compound, space group, system, functional, remark, result
alpha-Al2O3, R-3c, "Cl on O's site next to F on O's site, charge -2, atom: Al with 1 F at 1.78 Å, 2 O at 1.94 to 2.07 Å, 1 Al at 2.31 Å and 1 Cl at 2.48 Å, part of the defect", PBEsol ΔSCF on r2SCAN geometries, "such values missed their lab check, which had only other elements", Al 2p binding energy shift with respect to the pristine bulk -3.48 eV
wurtzite aluminum nitride, -, "substitutional S on the N site complexed with substitutional Be on the Al site (S_N–Be_Al), charge 0, atom: Al with 3 N at 1.85 to 1.86 Å and 1 S at 2.24 Å, 2.2 Å from the defect", PBEsol ΔSCF on r2SCAN geometries, "such values missed their lab check, which had only other elements", Al 2p binding energy shift with respect to the pristine bulk 0.15 eV
monoclinic hafnia, -, "substitutional La on the Hf site complexed with substitutional Al on the Hf site (La_Hf–Al_Hf), charge -2, atom: Al with 6 O at 1.83 to 2.15 Å, part of the defect", HSE06 ΔSCF on r2SCAN geometries, "such values missed their lab check, which had only other elements", Al 2p core-level shift with respect to Al_Hf in the -1 charge state -0.49 eV
Al2O3/Si(001), -, Al atom (bonded to 5 O at 1.86 to 1.98 Å; 1.8 Å from the defect's centre; 4.8 Å into the amorphous Al2O3 from the interface) at an O vacancy (charge 0; 4.3 Å into the amorphous Al2O3 from the interface) in a stack, HSE06 ΔSCF, atoms' shifts narrowly missed their lab check; one small model of the interface; the frozen core made Al's shifts 12% off in test molecules, Al 2p binding energy shift with respect to the same atom without the defect -0.12 eV